Simulation summary

Formula; Case; Theory; Remark; Minimum Pd–O interatomic distance in charge state +2 [Å]; Distance of the Pd atom from the lattice site, charge +2 [Å]; Minimum Pd–O interatomic distance in charge state 0 [Å]; Distance of the Pd atom from the lattice site, charge 0 [Å]; Minimum Pd–O interatomic distance in charge state -1 [Å]; Distance of the Pd atom from the lattice site, charge -1 [Å]
zircon-type HfSiO4; Hf-site Pd (Pd_Hf); HSE06; this charge state isn't settled; 1.90; 0.45; 1.94; 0.46; 2.01; 0.37